DFT results

## tetragonal ZrGeTe [P4/nmm, no. 129], conduction-band electrons
HSE06 + SOC results
S (600 K, doping 1e+18 cm⁻³): 0 uV/K
S (600 K, doping 1e+19 cm⁻³): 0 uV/K
S (600 K, doping 1e+20 cm⁻³): 1 uV/K

## benitoite-type BaSnSi3O9, tin-on-barium antisite, at the chemical potential limit most favorable to the defect
r2SCAN with HSE06 band edges results
remark: further charges may be stable
formation energy (EF = Eg/2): 1.07 eV

## monoclinic Bi4Te5Se [C2/m, no. 12]
HSE06 + SOC results
Seebeck coefficient S of the undoped material at 300 K along the principal axis of lowest conductivity: 15 uV/K

## orthorhombic Sr4N2F5 [Immm, no. 71]
HSE results
calculated energy gap: 0.7 eV

## orthorhombic Ba2BiSbS5 [Cmc2_1, no. 36], conduction-band electrons
r2SCAN + SOC results
remark: The undoped crystal's own electrons and holes change the coefficient by 10 μV/K or more up to 10¹⁹ per cm³ at 300 K, up to 10²⁰ at 600 K and up to 10²⁰ at 900 K, and the second set's often at heavier doping and lower temperature too. Those values, of which some even have their sign reversed, hang on the gap, and on giving electrons and holes the same relaxation time. r2SCAN can close a real gap. HSE06 gives these bands a gap of 0.22 eV
S (900 K, doping 1e+19 cm⁻³): 18 uV/K

## 3R-LaCuO2, zirconium replacing lanthanum, at the chemical potential limit most favorable to the defect
r2SCAN with HSE06 band edges results
E_f(q = +1, EF = E_VBM): -0.17 eV

## alpha-P3N5 [C2/c, no. 15], mobile holes (h⁺)
HSE06 + SOC results
S (900 K, doping 1e+18 cm⁻³): 672 uV/K
S (900 K, doping 1e+19 cm⁻³): 474 uV/K
S (900 K, doping 1e+20 cm⁻³): 283 uV/K

## monoclinic Ca3PtAu [P2_1/c, no. 14], 197Au Mössbauer spectroscopy
r²SCAN results
quadrupolar splitting for Au: -1.11 mm/s
zz component of the Au electric-field-gradient tensor in its principal axis system: -10.3 ×10²¹ V/m²
electric field gradient asymmetry η at the gold nucleus: 0.29

## Ti0.7Si0.3O2/GaN interface
r²SCAN results
remark: a learned potential made the glass
insulator density: 2.544 g/cm³
ion-clamped dielectric constant of the insulator: 3.260

## hexagonal Sc4AuC2S [P-6m2, no. 187], 197Au Mössbauer spectroscopy
r²SCAN results
quadrupolar splitting for Au: 0.39 mm/s
zz component of the Au electric-field-gradient tensor in its principal axis system: 3.64 ×10²¹ V/m²
electric field gradient asymmetry η at the gold nucleus: 0.00

## tetragonal Cu2FeGeS4 [I-42m, no. 121], neutral germanium vacancy defect, Ge-rich conditions
r²SCAN results
remark: ends as Fe on Ge's site beside a vacancy of Fe
formation enthalpy: 1.6 eV

## triclinic C6H6KNaO7 [P-1, no. 2], mobile holes (h⁺)
r2SCAN + SOC results
(S²σ/τ)_max at T = 600 K: 16 ×10¹⁰ W/(m K² s)
(S²σ/τ)_max at T = 900 K: 16 ×10¹⁰ W/(m K² s)